Calculated properties

compound & space group & system & functional & remark & result \\
\hline
NiCp(NO) adsorbed on Ni-terminated δ-Ni2Si(100) (axes b < a < c) precovered with 7.6 H per nm² & - & supercell area of 1.05 nm² & optB88-vdW//rev-vdW-DF2 & the same calculation in rev-vdW-DF2 missed its lab check on clean surfaces; the layer rearranges into a higher form than its reference, and a lower one may exist & adsorption energy (negative if bound) -2.41 eV \\
(benzene)(1,3-cyclohexadiene)ruthenium adsorbed on bare W(110) & - & not dissociated, surface concentration 0.88E14 cm-2 & rev-vdW-DF2 & partly dissociated, with a bond stretched by over 18% & shortest bond from adsorbate Ru to surface W 2.38 Å \\
θ-aluminium oxide & C2/m, monoclinic & complex formed by a Mg-for-Al substitution and a Si-for-Al substitution, charge -1, spin 1/2, on the Al site with 4 O at a mean 1.77 Å and the Al site with 6 O at a mean 1.93 Å, about C1 symmetry, nucleus: O with 1 Si at 1.71 Å and 2 Al at 1.87 to 1.90 Å, 1.71 Å from the atom with the most spin & HSE06 & this charge is never the stable one & principal ¹⁷O hyperfine value (smallest in size) -109 MHz; principal ¹⁷O hyperfine value (middle in size) -110 MHz; principal ¹⁷O hyperfine value (largest in size) -139 MHz; core-polarization part of the isotropic ¹⁷O hyperfine coupling 5.54 MHz \\
H_i close to the Ge(001)–Al2O3 boundary & - & 2.2 Å into the amorphous Al2O3 from interface 2, the lower (001) face of Ge against Al2O3, bonded to 1 O at charge +1, bonded to 1 O at charge -1 & HSE06 & one site in one model; the H stays a proton, with its electrons on the stack's own atoms; this method missed its lab check & transition level above valence band of Ge (+1/-1) 0.62 eV; transition level below conduction band of Ge (+1/-1) 0.04 eV; transition level above valence band of amorphous Al2O3 (+1/-1) 2.88 eV; transition level below conduction band of amorphous Al2O3 (+1/-1) 2.55 eV \\
polar orthorhombic (Pca21) HfO2 with La on 6.25% of the cation sites and V on 6.25% of the cation sites & - & stress-free, one quasi-random Hf28La2V2O64 cell, uniform polarization reversal through the tetragonal structure & HSE06 on r2SCAN+rVV10 geometries & the tetragonal structure is distorted & calculated band gap (at the transition state) 3.6 eV \\
rutile titanium(IV) oxide & P42/mnm, tetragonal & Ni-for-Ti substitution, total magnetization (μB): 0 for q = 0, 1 for q = -1 & HISS & the same atoms are lower as another defect; the spin is unsure; a lower electronic state was found; depends on the cell's size; such values missed their lab check & vertical emission energy if radiative (electron capture at charge 0) 2.36 eV \\
pristine MgO(100) & - & ordered monolayer of the sulfonic acid C18H38O3S (R-SO3H → RSO3* + H*, R = octadecyl, H* on a surface anion), surface density 3.25 molecules per nm², 2 in each cell & BEEF-vdW on rev-vdW-DF2 geometries & not checked against measurements & reaction energy per molecule (from the uncoated surface and the gas, negative if favourable) -2.96 eV \\
a-InGaZnO (In:Ga:Zn = 1:3:6) & - & O atom (bonded to 3 Zn at 1.87 to 1.92 Å), pristine, quenched model 7 & r2SCAN with semicore states & such values missed their lab check; a learned potential made the glass; the sign means little, as η is near 1 & quadrupole coupling C_Q of ¹⁷O -2.09 MHz \\
NaCl-type AlN with 16.7% Ga and 16.7% Gd substitution on the cation sublattice & - & fully relaxed Al32Ga8Gd8N48 supercell, one special quasi-random structure & HSE06 on r2SCAN+rVV10 geometries & this method missed its lab check; 4f levels left out & calculated band gap (counting any defect levels) 3.5 eV \\
product complex of the gas-phase abstraction Ru(Me-amd)2(CO)2 + OH → Ru(CH3NC(CH2)NCH3)(Me-amd)(CO)2 + H2O & - & doublet; Me-amd: N,N'-dimethylacetamidinate & ωB97X-D3(BJ) & - & C-H distance (bond that the reaction breaks) 3.54 Å; C-H Mayer bond order (bond that the reaction breaks) 0.00; O-H distance (bond that the reaction forms) 0.98 Å; O-H Mayer bond order (bond that the reaction forms) 0.99 \\
reaction Al(CH3CH(CH2)CH3)2* + Ni(tmeda)Cl2* → Al(CH3CH(CH2)CH3)2Cl* + Ni(tmeda)Cl* on Al/Ni-terminated NiAl(110) & - & tmeda: tetramethylethylenediamine & rev-vdW-DF2 & this method missed its lab check; the path may rise further; only an estimate, as no saddle converged; further bonds break past the saddle & activation barrier from the separately adsorbed reactants 0.29 eV \\
Ca-Mo co-doped Pbcn HfO2 (3.12 cat.% Ca, 3.12 cat.% Mo) & - & fully relaxed Hf30CaMoO64 supercell, one special quasi-random structure & HSE06 on r2SCAN+rVV10 geometries & not checked against measurements & highest filled level relative to the polar Pca21 phase's (aligned at the anions) -0.36 eV; lowest empty level relative to the polar Pca21 phase's (aligned at the anions) 0.26 eV \\
β-Ga2O3 & C2/m & C on O's site next to Ti on Ga's site, charge 0, spin 1/2, on the Ga site with 6 O at a mean 2.00 Å and the O site with 3 Ga at a mean 1.87 Å, about Cs symmetry, nucleus: Ti with 1 C at 1.91 Å and 5 O at 1.92 to 2.15 Å, part of the defect, 1.91 Å from the atom with the most spin & r2SCAN on HSE06 geometries & this charge is never the stable one & net spin on the atom (in its Voronoi cell) 0.115 electrons \\
a-InGaZnO (In:Ga:Zn = 1:2:1) & - & O atom (bonded to 1 In and 2 Ga; 3.11 Å from the defect) at interstitial H (charge -1; as a hydroxyl; nearest metals Ga at 2.3 Å, Ga at 2.3 Å, Zn at 2.8 Å, Zn at 3.0 Å and In at 3.0 Å) & r2SCAN & such values missed their lab check; a learned potential made the glass; metals trap two of the electrons, and in HSE06 such forms are almost never as stable as charge +1; includes a lasting rearrangement of the glass & quadrupole coupling C_Q of ¹⁷O 4.16 MHz; field-gradient asymmetry η 0.63 \\
pristine AlN(10-10) & - & ordered monolayer of the thiol C12H23F3S (R-SH → RS* + H*, R = 12,12,12-trifluorododecyl, H* on a surface anion), surface density 3.24 molecules per nm², 1 in each cell & rev-vdW-DF2 & not checked against measurements & reaction energy per molecule (from the uncoated surface and the gas, negative if favourable) -3.99 eV; reaction energy per area (from the uncoated surface and the gas, negative if favourable) -12.9 eV/nm² \\
second transition state in the aqueous cleavage of the Si-N bond of Si(OSiH3)2(NH2)-NHSiH3 (a cluster model of silicon oxynitride) by F⁻ with NH4⁺ & - & 3 further explicit waters, etchant at 1 mol/L, its parts already together, associative path; at this point: H transfer & B3LYP-D4/C-PCM & - & Si-N distance (bond to the leaving group) 1.723 Å; magnitude of the imaginary frequency 1067 cm-1 \\
wurtzite GaN & P63mc & B on Ga's site next to Mn on Ga's site, charge +1, C1 symmetry, local vibrational mode: the 9th highest of 10, in a phonon gap & r2SCAN & its lab check passed, but had no case like this & isotope shift of the harmonic wavenumber (¹⁰B in place of ¹¹B at the defect's B) 3.5 cm-1; isotope shift of the harmonic wavenumber (¹⁵N in place of ¹⁴N at an N 1.67 Å from the defect's B) -5.6 cm-1 \\
cubic yttrium(III) oxide & - & Ge-for-Y substitution, Y site, CN = 6 (O), d_avg = 2.28 Å, M = 0 μB (q = +1), 1 μB (q = 0) & r2SCAN & one charge is never the lowest (negative U); this method missed its lab check & transition level above valence band (+1/0) 3.42 eV; transition level below conduction band (+1/0) 1.25 eV \\
a-InGaZnO (In:Ga:Zn = 1:4:1) & - & O atom (bonded to 1 In and 2 Ga; 2.83 Å from the defect) at an O vacancy (charge 0; the missing O was bonded to 3 Ga; nearest metals Ga at 1.4 Å, Ga at 1.7 Å, Ga at 2.4 Å, Ga at 3.5 Å and In at 3.6 Å) & r2SCAN & not checked against measurements; a learned potential made the glass; with the core hole its sign may differ & initial-state O 1s binding-energy shift (relative to its element's mean in the defect-free film) -0.31 eV; initial-state O 1s binding-energy shift (relative to the same atom without the defect) -0.22 eV \\
a-In-Zn-O (cation ratio In:Zn = 5:1) & - & O atom (bonded to 4 In; 2.69 Å from the defect) at an O vacancy holding one H (charge +1; as H on metal; the missing O was bonded to 4 In; nearest metals In at 2.1 Å, In at 2.2 Å, In at 2.2 Å, In at 2.4 Å and In at 3.8 Å) & LAK on r2SCAN geometries & such values missed their lab check; a learned potential made the glass; includes a lasting rearrangement of the glass & quadrupole coupling C_Q of ¹⁷O -2.11 MHz \\
antipolar orthorhombic (Pbca) HfO2 with uncompensated vacancies on 3.12% of the O sites & - & clamped to the polar phase's (111) plane at +2% biaxial strain, in its own lowest orientation, Hf32O62 cell & HSE06 on r2SCAN+rVV10 geometries & not checked against measurements & calculated band gap (counting any defect levels) 2.1 eV \\
gaseous SnMe3(OAc) & - & name: (acetato)trimethyltin & binary-encounter-Bethe (BEB) theory on G0W0 levels//ωB97X-D3(BJ) & not checked against measurements & total electron-impact ionization cross section at 100 eV 21.0 Å²; total electron-impact ionization cross section at 200 eV 16.8 Å²; total electron-impact ionization cross section at 500 eV 9.86 Å²; total electron-impact ionization cross section at 1000 eV 5.98 Å² \\
gas-phase dissociative electron attachment e⁻ + Nb(O)HEt2 → Nb(O)Et2⁻ (rearranged) + H & - & - & ωB97M-V//ωB97X-D3(BJ) & not checked against measurements; a ground state's spin is unsure & thermochemical threshold energy at 0 K 2.32 eV \\
fluorinated monoclinic HfO2(-111), with 18.3 F per nm² & - & surface Hf atom (bonded to 3 O and 4 F, and to O of the adsorbate; 2.1 Å below the adsorbate-free surface's top heavy atom) beside intact adsorbed acetone, coverage 0.76 per nm² & PBEsol ΔSCF on r2SCAN+rVV10 geometries & its lab check passed, but had no case like this; the surface is metastable, as it has a lower form; a bond of the surface opens; less sure for a transition metal in a compound & core-level Hf 4f7/2 binding-energy shift (relative to the substrate's own line) 0.93 eV \\
(0001) surface of β-Si3N4 covered with NH2 (6.0 nm⁻²) and NH (6.0 nm⁻²) & - & reaction N-H* + BF3 → N-BF2* + HF (first ligand exchange), cell area 1.50 nm² & rev-vdW-DF2//r2SCAN+rVV10 & not checked against measurements & adsorption energy before reaction (negative if bound) -1.36 eV; reaction energy (from the separated reactants to the separated products) 0.00 eV; reaction energy (from the separated reactants to the adsorbed products, before desorption) -0.26 eV; desorption energy of the gaseous product 0.26 eV \\
Si(111) with a full layer of H, one on each top Si atom & - & etch step Cl2(g) → Cl (on a further Si) + Cl (on a further Si), with the surface's Si-Si and Si-Si parted, and Si-H formed (the first reaction of Cl2 near the Si-Si back bond of (*Si)2SiCl2; once the site has reacted with 1 HCl), 1.15 nm² supercell & transition-state theory on r2SCAN+rVV10 & this method missed its lab check on barriers; another bond may react more easily & log10 of the rate of crossing the barrier in s⁻¹ (from the gas at 1 Torr, per free site, 25 °C) -3.7; log10 of the rate of crossing the barrier in s⁻¹ (from the gas at 1 Torr, per free site, 250 °C) -0.7; log10 of the rate of crossing the barrier in s⁻¹ (from the gas at 1 Torr, per free site, 600 °C) 1.1; log10 of the rate constant of crossing the barrier in s⁻¹ (from the adsorbed state, 25 °C) 2.3; log10 of the rate constant of crossing the barrier in s⁻¹ (from the adsorbed state, 250 °C) 6.8; log10 of the rate constant of crossing the barrier in s⁻¹ (from the adsorbed state, 600 °C) 9.3 \\
TiSi2 deposited by thermal ALD (Ti(CH3)Cl3 pulse, then Si2Cl6 pulse, then H2 pulse) on Si/Ti-terminated C54-TiSi2(131) (axes a < b < c) & - & doses: 10 Pa for 2 s then 100 Pa for 10 s then 100 Pa for 10 s, with 5 s purges & a mean-field microkinetic model on rev-vdW-DF2 (worse than guessing on published processes) & this model missed its lab check; depends on steps whose barriers are unknown; growth from the precursor alone may be false; the model has no sink for the precursor's carbon, so any that stays limits growth; saturation is unsure, as dense layers rebuild the surface; rests on which adsorbates are assumed to crowd each other; the precursor may go on decomposing, so the real window may end far lower; the film may be impure; by-products leave only because the model's crowding weakens their binding & lowest temperature of the ALD window (scanned from 50 to 400 °C) 275 °C \\
near-interfacial V_O defect with one S atom added, a-SiO2 on a-InGaZnO4 & - & distance from interface 1 into the amorphous InGaZnO4: 6.4 Å & HSE06 & one site in one model & net spin moment (charge state +3) 1 μB; length of the S atom's shortest bond, to O (charge state +3) 1.542 Å; intrinsic atomic orbital (IAO) charge of the S atom (charge state +3) 0.62 e; largest Hirshfeld spin of one atom, on S (charge state +3) 0.53 μB \\
C-type dysprosium(III) oxide & - & Ni-for-Dy substitution, 8a site, CN = 6 (O), d_avg = 2.28 Å & r2SCAN with HSE06 band edges & a further charge may be stable; this method missed its lab check & highest stable charge 1 e; lowest stable charge -3 e \\
silicon carbodiimide nitride & Aea2, orthorhombic & Ru-for-Si substitution & r2SCAN & the spin is unsure & unpaired electrons (charge +1) 1; unpaired electrons (charge 0) 0.0; unpaired electrons (charge -1) 1; local moment on the Ru atom (charge +1, in its PAW sphere) 0.53 μB; local moment on the Ru atom (charge -1, in its PAW sphere) 0.74 μB \\
fifth transition state in the aqueous cleavage of the Si-N bond of Si(NH2)F2-NHSiH3 (a cluster model of silicon nitride) by H3PO4 with H3O⁺ & - & 3 further explicit waters, etchant at 1 mol/L, its parts already together, associative path; at this point: Si-N breaks & B3LYP-D4/C-PCM & - & Si-N distance (bond to the leaving group) 3.140 Å; magnitude of the imaginary frequency 102 cm-1 \\
interstitial F at the IrAl(110)/Ta-terminated WC-type TaN(0001) interface & - & area per solute 1.14 nm², supercell with 9:16 surface cells, rotation angle 5.9°, in-plane strains in TaN of -0.4% and -4.2% & RPBE & not checked against measurements; an idealized interface, with no sites tried inside the TaN & segregation energy from an interstitial site in bulk IrAl (negative if bound) (most stable site) -2.37 eV \\